DFT results

Hf4Ni3Cu (space group Pmm2) / r²SCAN / lightness (L*): 77 / CIELAB red-green coordinate a*: -2 / CIELAB b* (+ yellow, − blue): 4 / chroma C*: 4
Ni8GaGe2 (space group C2/m) / r²SCAN / lightness (L*): 79 / CIELAB red-green coordinate a*: 2 / CIELAB b* (+ yellow, − blue): 7 / chroma C*: 7
Sc2Mg2Pd3 (space group R-3m) / r²SCAN / lightness (L*): 78 / CIELAB red-green coordinate a*: 8 / CIELAB b* (+ yellow, − blue): 12 / chroma C*: 14
Ca2Pt4GaGe3 (space group P-4m2) / r²SCAN / lightness (L*): 83 / CIELAB red-green coordinate a*: -1 / CIELAB b* (+ yellow, − blue): 12 / chroma C*: 12
ScHfRuIr (space group F-43m) / r²SCAN / lightness (L*): 74 / CIELAB red-green coordinate a*: 2 / CIELAB b* (+ yellow, − blue): 7 / chroma C*: 7
Ni4InSi (space group Pmc21) / r²SCAN / lightness (L*): 78 / CIELAB red-green coordinate a*: 1 / CIELAB b* (+ yellow, − blue): 8 / chroma C*: 8
CsCl-type TbTl / r²SCAN / lightness (L*): 84 / CIELAB red-green coordinate a*: -1 / CIELAB b* (+ yellow, − blue): 1 / chroma C*: 2
Fe7Rh (space group Im-3m) / r²SCAN / lightness (L*): 79 / CIELAB red-green coordinate a*: -2 / CIELAB b* (+ yellow, − blue): 2 / chroma C*: 3
Y4AlSe2S (space group P2/m) / r²SCAN / lightness (L*): 68 / CIELAB red-green coordinate a*: 3 / CIELAB b* (+ yellow, − blue): 5 / chroma C*: 6
Pd3Pt4In2 (space group C2/m) / r²SCAN / lightness (L*): 84 / CIELAB red-green coordinate a*: 0.00 / CIELAB b* (+ yellow, − blue): 5 / chroma C*: 5
Sc2Zr2Ag (space group I4/mmm) / r²SCAN / lightness (L*): 79 / CIELAB red-green coordinate a*: 3 / CIELAB b* (+ yellow, − blue): 3 / chroma C*: 4
Ta6PtGa (space group Pm-3) / r²SCAN / lightness (L*): 84 / CIELAB red-green coordinate a*: -2 / CIELAB b* (+ yellow, − blue): 5 / chroma C*: 5
Y4InSi3 (space group Pmm2) / r²SCAN / lightness (L*): 71 / CIELAB red-green coordinate a*: 0.00 / CIELAB b* (+ yellow, − blue): 0.00 / chroma C*: 0.00
MoCrNiRu (space group Pmmm) / r²SCAN / lightness (L*): 85 / CIELAB red-green coordinate a*: 1 / CIELAB b* (+ yellow, − blue): 0.00 / chroma C*: 1
ZrTiAu2Ge4 (space group P4mm) / r²SCAN / lightness (L*): 82 / CIELAB red-green coordinate a*: -1 / CIELAB b* (+ yellow, − blue): 4 / chroma C*: 4
Y2Ni2Ir2P3 (space group I-4m2) / r²SCAN / lightness (L*): 73 / CIELAB red-green coordinate a*: 2 / CIELAB b* (+ yellow, − blue): -2 / chroma C*: 2